{"compound": "LiInSe2O8", "space_group": "C2/m", "method": "r2SCAN + SOC", "spin-orbit-induced spin splitting in the valence band [meV]": 0.00, "spin-splitting coefficient αVB [eV Å]": 0.00, "spin-splitting energy ΔE (CB) [meV]": 0.00, "coefficient α of the linear-in-k spin splitting in the conduction band [eV Å]": 0.00}
{"compound": "CdSO3", "space_group": "P21/c", "method": "r2SCAN + SOC", "spin-orbit-induced spin splitting in the valence band [meV]": 0.00, "spin-splitting coefficient αVB [eV Å]": 0.00, "spin-splitting energy ΔE (CB) [meV]": 0.00, "coefficient α of the linear-in-k spin splitting in the conduction band [eV Å]": 0.00}
{"compound": "Cs3Rb2KH6", "space_group": "C2/m", "method": "r2SCAN + SOC", "spin-orbit-induced spin splitting in the valence band [meV]": 0.00, "spin-splitting coefficient αVB [eV Å]": 0.00, "spin-splitting energy ΔE (CB) [meV]": 0.00, "coefficient α of the linear-in-k spin splitting in the conduction band [eV Å]": 0.00}
{"compound": "ScSr2KCl8", "space_group": "P2/m", "method": "r2SCAN + SOC", "spin-orbit-induced spin splitting in the valence band [meV]": 0.00, "spin-splitting coefficient αVB [eV Å]": 0.00, "spin-splitting energy ΔE (CB) [meV]": 0.00, "coefficient α of the linear-in-k spin splitting in the conduction band [eV Å]": 0.00}